| Formula | Symmetry | Case | Method | ΔH_f [eV atom⁻¹] |
|---|---|---|---|---|
| Mn5Cl8 | P-3m1 | - | r²SCAN+U+rVV10 | -1.4 |
| Hg3AsTe4Cl | P63mc | - | r²SCAN+rVV10 | -0.2 |
| AuCuBr4 | P31m | - | r²SCAN+D4 | -0.2 |
| K3B14H19 | P1 | non-spin-polarized | r2SCAN meta-GGA | -0.4 |
| Zn5Ni3Mn8 | Pm-3m | - | r2SCAN meta-GGA | -0.2 |
| Mg2I2O9 | Cm | - | r2SCAN meta-GGA | -1.0 |
| BeSiF6 | Imm2 | - | r2SCAN meta-GGA | -3.3 |
| BaRh4P4 | P4/mmm | - | r²SCAN+rVV10 | -0.9 |